compound & space group & system & functional & remark & result \\
\hline
MoC & P-6m2, no. 187 & interstitial sodium (Na_i) diffusion & r2SCAN meta-GGA & - & Bader charge of Na (at the transition state) 0.67 e; magnetic moment of Na (at the transition state) 0 μB; relaxation volume (at the transition state) 15.1 Å³; shortest Na-C distance (at the transition state) 1.98 Å; shortest Na-Mo distance (at the transition state) 2.23 Å \\
OsAl & Pm-3m, no. 221 & vacancy-mediated migration of sodium, substitutional on the Al site, paired with V_Al & r2SCAN meta-GGA & in the lowest pair an atom of Os has filled the Al vacancy and left its own site empty & Bader charge of Na (in the lowest state) 0.74 e; magnetic moment of Na (in the lowest state) 0 μB; relaxation volume (in the lowest state) 3.1 Å³; shortest Na-Os distance (in the lowest state) 2.64 Å; shortest Na-Al distance (in the lowest state) 2.84 Å \\